DFT results

1. germanium (Ge), Zn interstitial (Zn<sub>i</sub>), charge state q = 0: DFT (PBEsol) (remark: from a small supercell, whose images affect the defect strongly) interatomic separation r(Zn-Ge) for the 4 Ge atoms closest to Zn 2.58 Å, Zn–Ge distance (5th to 10th nearest Ge atoms) 2.88 Å